r²SCAN on r²SCAN+rVV10 geometries gives one triplet O2 molecule in organosilicate glass (SiCOH) with two methyl groups to three Si (modelled as Si27C18O45H54) (at one cell's lowest site, centred 2.36 Å from the nearest atom of the undisturbed glass, closest contact O to H 2.52 Å) (remark: not checked against measurements; the glass is a bond-switching model; the search can miss sites where the gas takes an electron or reacts) a dissolution energy (referenced to the free gas, negative if favorable) of -0.02 eV. r²SCAN on r²SCAN+rVV10 geometries gives one CO2 molecule in methyl-terminated OSG (SiCOH) with Me/Si = 1.0 (Si22C22O33H66 cell) (at the minimum-energy site of one simulation cell, centre 2.37 Å from the closest atom of the guest-free glass, closest contact O···H = 2.54 Å) (remark: not checked against measurements; the glass is a bond-switching model) a dissolution energy (referenced to the free gas, negative if favorable) of -0.06 eV. r²SCAN on r²SCAN+rVV10 geometries predicts that one H2 molecule in amorphous SiO2 (OH/Si = 1/6, modeled as Si36O75H6) (at the minimum-energy site of one simulation cell, centre 2.94 Å from the closest atom of the guest-free glass, closest contact H···O = 2.71 Å) (remark: not checked against measurements; the glass is a bond-switching model) has a dissolution energy (referenced to the free gas, negative if favorable) of -0.03 eV. RPBE on r²SCAN geometries gives Zn on Ta's site in TaC (space group Fm-3m) (rich limits set by the pure elements or spontaneous vacancies, ignoring other compounds) (remark: not checked against measurements) a dissolution energy of Zn from bulk Zn (Ta-rich) of 2.62 eV and a dissolution energy of Zn from bulk Zn (C-rich) of 2.20 eV. r²SCAN on r²SCAN+rVV10 geometries predicts that one H2 molecule in amorphous SiOₓ with x = 1.75 (modelled as Si40O70) (at one cell's lowest site, centred 3.08 Å from the nearest atom of the undisturbed glass, closest contact H to O 2.72 Å) (remark: not checked against measurements; the glass is a bond-switching model) has a dissolution energy (referenced to the free gas, negative if favorable) of -0.05 eV. optB86b-vdW on r²SCAN geometries gives the point defect Mo_Al in NiAl (nickel monoaluminide) (space group #221) (chemical potentials bounded by the elemental phases or spontaneous vacancy formation, competing compounds not considered) (remark: not checked against measurements) a dissolution energy of Mo from bulk Mo (Ni-rich) of 0.97 eV and a dissolution energy of Mo from bulk Mo (Al-rich) of 2.04 eV. RPBE on r²SCAN geometries predicts that Ag on Ti's site in Ti5Si3 (space group P63/mcm) (the lowest of the inequivalent sites) (remark: not checked against measurements) has an Ag impurity formation energy, referenced to bulk Ag and bulk Ti of 1.81 eV. r²SCAN+rVV10 on rescaled r²SCAN geometries predicts that C trapped at a vacancy of Al in RhAl (space group Pm-3m) (C next to 1 Al and 4 Rh, including the vacancy's formation, C taken from CH4 with release of H2, removed Al referred to the pure element) (remark: not checked against measurements) has an energy of solution ΔE_sol (ZPE not included) of 7.30 eV and an energy of solution corrected for zero-point vibrations using r2SCAN frequencies of 6.73 eV. PBEsol on rescaled r²SCAN geometries predicts that P trapped at a vacancy in Ru (space group P63/mmc) (P next to 12 Ru, including the vacancy's formation, P taken from PH3 with release of H2) (remark: not checked against measurements) has an energy of solution ΔE_sol (ZPE not included) of 0.07 eV and an energy of solution corrected for zero-point vibrations using r2SCAN frequencies of -0.14 eV. PBEsol on rescaled r²SCAN geometries predicts that one B atom captured by the Si monovacancy in RuSi (ruthenium monosilicide) (space group #221) (B with 4 Ru and 1 Si neighbors, incl. vacancy formation, μ_B from B2H6 with H2 released, μ_Si from pure Si) (remark: not checked against measurements) has an energy of solution ΔE_sol (ZPE not included) of 1.95 eV and an energy of solution corrected for zero-point vibrations using r2SCAN frequencies of 1.61 eV. PBEsol on r²SCAN geometries predicts that the point defect Cu_C in Ta2C (tantalum hemicarbide) (space group #164) (remark: not checked against measurements) has a defect formation energy of dissolved Cu, carbon chemical potential from diamond, Cu from its bulk of 5.87 eV. RPBE on rescaled r²SCAN geometries predicts that the point defect Cl_i in PtAl2 (platinum dialuminide) (space group #225) (preferred site, Cl from HCl with H2 evolution) (remark: not checked against measurements; a lower, broken-up form of the interstitial isn't counted) has an energy of solution ΔE_sol (ZPE not included) of 3.43 eV and an energy of solution corrected for zero-point vibrations using r2SCAN frequencies of 3.42 eV. PBEsol on rescaled r²SCAN geometries gives the point defect H_i in Ti2AlC (space group #194) (ground-state site, H source gas: H2) (remark: not checked against measurements) an energy of solution ΔE_sol (ZPE not included) of -0.45 eV and an energy of solution corrected for zero-point vibrations using r2SCAN frequencies of -0.34 eV. HSE06 on r²SCAN geometries predicts that an extra Al atom in amorphous Al3O3N (charge +1, Fermi level at mid-gap, mean over cells' lowest sites) (remark: not checked against measurements; a learned potential made the glass) has an incorporation energy relative to an isolated Al atom of -3.20 eV. r²SCAN on r²SCAN+rVV10 geometries gives one NH3 molecule in amorphous Si4O5N2 (at one cell's lowest site, centred 2.32 Å from the nearest atom of the undisturbed glass, closest contact N to Si 2.01 Å) (remark: not checked against measurements; a learned potential made the glass) a dissolution energy (referenced to the free gas, negative if favorable) of -0.72 eV. PBEsol on r²SCAN geometries predicts that the point defect Al_i in TiB2 (titanium diboride) (space group #191) (remark: not checked against measurements; may not be converged with the cell's size; it pushes an atom of B off its site) has an E_sol(Al) vs. bulk Al of 9.44 eV. HSE06 on r²SCAN geometries predicts that an added aluminum atom in amorphous SiO2 of low density (net charge +2, Fermi energy at midgap, cell average over ground-state sites) (remark: not checked against measurements; the glass is a bond-switching model; charge or spin leaves the guest in some cells) has an incorporation energy relative to an isolated Al atom of -0.93 eV. RPBE on r²SCAN geometries predicts that the point defect W_Si in NiSi (nickel monosilicide) (space group #62) (remark: not checked against measurements) has a W impurity formation energy, referenced to bulk W and bulk Si of 3.05 eV. PBEsol on rescaled r²SCAN geometries gives one H atom captured by the Ir monovacancy in IrAl (space group #221) (H neighboring 1 Ir and 4 Al, vacancy creation included, reference states: H2(g) for added H, elemental iridium for removed Ir) (remark: not checked against measurements; the real crystal is probably full of vacancies, unlike this ideal one) an energy of solution ΔE_sol (ZPE not included) of 1.19 eV and an energy of solution corrected for zero-point vibrations using r2SCAN frequencies of 1.27 eV. r²SCAN+rVV10 on rescaled r²SCAN geometries predicts that C trapped at a vacancy of Si in TiSi2 (space group Fddd) (C next to 3 Si and 1 Ti, including the vacancy's formation, C taken from CH4 with release of H2, removed Si referred to the pure element) (remark: not checked against measurements) has an energy of solution ΔE_sol (ZPE not included) of 4.27 eV and an energy of solution corrected for zero-point vibrations using r2SCAN frequencies of 3.69 eV. r²SCAN gives Pt on Mo's site in MoSi2 (space group I4/mmm) (remark: not checked against measurements; may not be converged with the cell's size) a Pt impurity formation energy, referenced to bulk Pt and bulk Mo of 2.19 eV. r²SCAN predicts that the point defect Zn_i in TaSi2 (tantalum disilicide) (space group #180) (remark: not checked against measurements) has an E_sol(Zn) vs. bulk Zn of 3.93 eV. rev-vdW-DF2 on r²SCAN+rVV10 geometries predicts that one Ar atom in amorphous Si2N2O (at one cell's lowest site, centred 2.42 Å from the nearest atom of the undisturbed glass, closest contact Ar to O 2.61 Å) (remark: not checked against measurements; a learned potential made the glass) has a dissolution energy (referenced to the free gas, negative if favorable) of 1.00 eV. r²SCAN+rVV10 predicts that one triplet O2 molecule in OSG (SiCOH) with one methyl group per three Si atoms (modeled as Si30C10O55H30) (at the minimum-energy site of one simulation cell, centre 2.75 Å from the closest atom of the guest-free glass, closest contact O···H = 2.55 Å) (remark: not checked against measurements; the glass is a bond-switching model; the search can miss sites where the gas takes an electron or reacts) has a dissolution energy (referenced to the free gas, negative if favorable) of -0.25 eV and a ZPE term in the dissolution energy of 0.02 eV. PBE0-D3(BJ) on r²SCAN+rVV10 geometries predicts that one He atom in non-crystalline SiO2 of normal mass density from a bond-switching simulation (at the minimum-energy site of one simulation cell, centre 3.1 Å from the closest atom of the guest-free glass, closest contact He···O = 3.11 Å) (remark: not checked against measurements; the glass is a bond-switching model) has a dissolution energy (referenced to the free gas, negative if favorable) of -0.06 eV. PBEsol on rescaled r²SCAN geometries gives one Ar atom captured by the Ti monovacancy in TiN (titanium nitride) (space group #225) (Ar coordinated by 6 N and 12 Ti, vacancy formation energy included, Ar referenced to Ar gas and removed Ti to elemental Ti) (remark: not checked against measurements) an energy of solution ΔE_sol (ZPE not included) of 11.61 eV and an energy of solution corrected for zero-point vibrations using r2SCAN frequencies of 11.67 eV. PBEsol on r²SCAN geometries predicts that an V atom inserted into amorphous Ti37Al27C36 (geometry-optimized from the largest cavities, site average) (remark: not checked against measurements; a learned potential made the glass; the glass settled further at some sites) has an incorporation energy with respect to bulk V of 0.17 eV. DD-PBE0 on r²SCAN geometries predicts that one extra In atom in organosilicate glass (SiCOH) with a 1:1 methyl:Si ratio (net charge +2, Fermi energy at midgap, cell average over ground-state sites) (remark: not checked against measurements; the glass is a bond-switching model) has an incorporation energy relative to an isolated In atom of 1.87 eV. r²SCAN gives an extra Al atom in amorphous TiO2 (charge +3, Fermi level at mid-gap, mean over cells' lowest sites) (remark: not checked against measurements; a learned potential made the glass) an incorporation energy with respect to bulk Al of -6.79 eV and an incorporation energy relative to an isolated Al atom of -10.38 eV. r²SCAN gives the point defect Co_Zr in Zr (zirconium) (space group #194) (remark: not checked against measurements) an E_sol(Co) vs. bulk Co of 0.88 eV. rev-vdW-DF2 on r²SCAN+rVV10 geometries predicts that one H2O molecule in a-Al2SiO5 (at the minimum-energy site of one simulation cell, centre 2.23 Å from the closest atom of the guest-free glass, closest contact H···O = 1.61 Å) (remark: not checked against measurements; a learned potential made the glass; bonds of the glass change; for the intact gas, which may also react with the glass) has a dissolution energy (referenced to the free gas, negative if favorable) of -1.60 eV. DD-PBE0 on r²SCAN geometries gives an extra Ir atom in fluorosilicate glass (SiOF) with 7% F (charge +2, Fermi level at mid-gap, mean over cells' lowest sites) (remark: not checked against measurements; the glass is a bond-switching model) an incorporation energy relative to an isolated Ir atom of -0.01 eV.